| formula | space group | method | bulk modulus [GPa] |
|---|---|---|---|
| Li1 Rh1 Sn1 Zr1 | F$\bar{4}$3m | LDA | 147 |